Computed values

* Tl5Te2Br [I4/mcm, No. 140], neutral Va_Br, cell size N_atoms = 32: HSE06 calculated HOMO-LUMO gap 0.000 eV
* CsCrSe2 [R-3m, No. 166], P_Se, substitution level 1/14: r2SCAN calculated widest band gap in the vicinity of the Fermi level 0.556 eV, calculated HOMO-LUMO gap 0.470 eV
* Sr2Pd4As3 [C2], neutral As vacancy (4-fold site), 36-atom cell, from the pure elements: PET-MAD-S 1.6 (machine-learned potential) formation energy 2.89 eV
* CoNi5 [P4/mmm, No. 123]: r2SCAN+SOC magnetic moment 0.89 μB per atom
* LaGaAl2O6 [P-1, No. 2]: PBEsol mean atomic volume 12.2 Å³/atom
* Ni2GaGeO6 [R3, No. 146], In_Ga, substitution level 1/4: PBEsol ΔE_sub 1.10 eV
* Mg4IrPtIn2 [P-6m2, No. 187], (11-20) surface plane, slab thickness = 11.5 Å: LDA electronic DOS in a window of about ±0.2 eV centered on the Fermi energy 0.554 states/eV per atom
* CaInBr3, (010) film, thickness ≈ 14 Å, Tl substituted for the outermost In: r2SCAN E_vac − E_CBM 2.55 eV
* MgAgCl3 [R-3], (11-20) surface, 9.7 Å film: PET-MAD-S 1.6 (machine-learned potential) γ_surf 0.24 J/m²
* BaCu2O2 [I41/amd, No. 141], Re_Cu, 25% Re doping: PBEsol calculated widest band gap in the vicinity of the Fermi level 0.345 eV, calculated HOMO-LUMO gap 0.345 eV
* HfIrGa5 [P4/mmm, No. 123]: PBEsol bulk modulus B0 128 GPa
* HfRhCoIn [I-4m2, No. 119], Cu_Rh, substitution level 1/8: PBEsol electronic DOS in a window of about ±0.4 eV centered on the Fermi energy 0.564 states/eV per atom, spin polarization near EF -0.20 %, total spin magnetic moment of the cell 0.115 μ_B, highest spin moment of any atom 0.978 μ_B